Computed values

Q: What does r2SCAN give for KLiGa2H8 in R-3, rhombohedral?
A: The mean Bader effective charge QB of K is 0.86 e, the mean Bader effective charge QB of Li is 0.90 e, the mean Bader effective charge QB of Ga is 1.08 e and the mean Bader effective charge QB of H is -0.49 e.

Q: What does r2SCAN give for CaRhAs in I4_1md, tetragonal?
A: The mean Bader effective charge QB of Ca is 1.44 e, the mean Bader effective charge QB of Rh is -0.77 e and the mean Bader effective charge QB of As is -0.67 e.

Task: estimate the r2SCAN result for LaY2AlO in P4/mmm, tetragonal.
Answer: mean Bader effective charge QB of La 1.00 e, mean Bader effective charge QB of Y 1.29 e, mean Bader effective charge QB of Al -2.01 e and mean Bader effective charge QB of O -1.56 e

Q: What does r2SCAN give for Sc2AgAl8 in P4/mmm, tetragonal?
A: The mean Bader effective charge QB of Sc is 1.28 e, the mean Bader effective charge QB of Ag is -2.74 e and the mean Bader effective charge QB of Al is 0.02 e.

Q: What does r2SCAN+rVV10 give for CsAuSnS3 in C2/m, monoclinic?
A: The mean Bader effective charge QB of Cs is 0.84 e, the mean Bader effective charge QB of Au is 0.01 e, the mean Bader effective charge QB of Sn is 1.56 e and the mean Bader effective charge QB of S is -0.81 e.

Q: What does r2SCAN give for Cu6NiGeS8 in F-43m?
A: The mean Bader effective charge QB of Cu is 0.62 e, the mean Bader effective charge QB of Ni is 0.69 e, the mean Bader effective charge QB of Ge is 1.37 e and the mean Bader effective charge QB of S is -0.72 e.

Q: What does r2SCAN give for Cu2AuGa in P4/mmm, tetragonal?
A: The mean Bader effective charge QB of Cu is 0.14 e, the mean Bader effective charge QB of Au is -0.73 e and the mean Bader effective charge QB of Ga is 0.45 e.

Task: estimate the r2SCAN result for LiSb3O4Br2 in Amm2, orthorhombic.
Answer: mean Bader effective charge QB of Li 0.92 e, mean Bader effective charge QB of Sb 1.92 e, mean Bader effective charge QB of O -1.32 e and mean Bader effective charge QB of Br -0.69 e

Q: What does r2SCAN give for YMoB3 in P2_1/m, monoclinic?
A: The mean Bader effective charge QB of Y is 1.53 e, the mean Bader effective charge QB of Mo is 0.66 e and the mean Bader effective charge QB of B is -0.73 e.

Q: What does r2SCAN give for Nb3AuC in Cmcm, orthorhombic?
A: The mean Bader effective charge QB of Nb is 1.20 e, the mean Bader effective charge QB of Au is -1.64 e and the mean Bader effective charge QB of C is -1.97 e.

Task: estimate the r2SCAN+rVV10 result for Ga2Te3 in P2_1/c, monoclinic.
Answer: mean Bader effective charge QB of Ga 0.68 e and mean Bader effective charge QB of Te -0.45 e

Q: What does r2SCAN give for SrZrP2 in R-3m, rhombohedral?
A: The mean Bader effective charge QB of Sr is 1.40 e, the mean Bader effective charge QB of Zr is 1.93 e and the mean Bader effective charge QB of P is -1.66 e.

Task: estimate the r2SCAN result for LaCuGa2 in Cmmm, orthorhombic.
Answer: mean Bader effective charge QB of La 1.48 e, mean Bader effective charge QB of Cu -0.52 e and mean Bader effective charge QB of Ga -0.48 e

Task: estimate the r2SCAN result for Rb2AgGaF6 in Fm-3m, cubic.
Answer: mean Bader effective charge QB of Rb 0.91 e, mean Bader effective charge QB of Ag 0.80 e, mean Bader effective charge QB of Ga 2.18 e and mean Bader effective charge QB of F -0.80 e

Task: estimate the r2SCAN result for RbPbGaF6 in P312, trigonal.
Answer: mean Bader effective charge QB of Rb 0.93 e, mean Bader effective charge QB of Pb 1.61 e, mean Bader effective charge QB of Ga 2.19 e and mean Bader effective charge QB of F -0.79 e

Q: What does r2SCAN+rVV10 give for RbLiSbCl6 in P312, trigonal?
A: The mean Bader effective charge QB of Rb is 0.89 e, the mean Bader effective charge QB of Li is 0.91 e, the mean Bader effective charge QB of Sb is 1.97 e and the mean Bader effective charge QB of Cl is -0.63 e.

Q: What does r2SCAN give for Sr3Rh4Zn4 in I-43m?
A: The mean Bader effective charge QB of Sr is 1.35 e, the mean Bader effective charge QB of Rh is -0.85 e and the mean Bader effective charge QB of Zn is -0.16 e.

Task: estimate the r2SCAN+U result for BaSrNiWO6 in F-43m, cubic.
Answer: mean Bader effective charge QB of Ba 1.59 e, mean Bader effective charge QB of Sr 1.66 e, mean Bader effective charge QB of Ni 1.38 e, mean Bader effective charge QB of W 3.15 e and mean Bader effective charge QB of O -1.30 e

Task: estimate the r2SCAN+rVV10 result for C19H14Cl3N2ORh in P-1, triclinic.
Answer: mean Bader effective charge QB of N -1.29 e, mean Bader effective charge QB of H 0.09 e, mean Bader effective charge QB of Rh 0.67 e, mean Bader effective charge QB of C 0.16 e, mean Bader effective charge QB of O -1.19 e and mean Bader effective charge QB of Cl -0.36 e

Task: estimate the r2SCAN result for Pd2P in Fm-3m, cubic.
Answer: mean Bader effective charge QB of Pd 0.02 e and mean Bader effective charge QB of P -0.05 e

Q: What does r2SCAN give for SrCm2O4 in Cmcm?
A: The mean Bader effective charge QB of Sr is 1.59 e, the mean net atomic charge of curium from Bader analysis is 2.02 e and the mean Bader effective charge QB of O is -1.40 e.

Q: What does r2SCAN give for CoPt5P in P4/mmm, tetragonal?
A: The mean Bader effective charge QB of Co is 0.84 e, the mean Bader effective charge QB of Pt is -0.23 e and the mean Bader effective charge QB of P is 0.33 e.

Task: estimate the r2SCAN result for Mn4InSnC2 in P-6m2.
Answer: mean Bader effective charge QB of Mn 0.85 e, mean Bader effective charge QB of In -0.22 e, mean Bader effective charge QB of Sn -0.34 e and mean Bader effective charge QB of C -1.43 e

Task: estimate the r2SCAN result for NaLi2LaAs2 in P-3m1.
Answer: mean Bader effective charge QB of Na 0.79 e, mean Bader effective charge QB of Li 0.86 e, mean Bader effective charge QB of La 1.67 e and mean Bader effective charge QB of As -2.08 e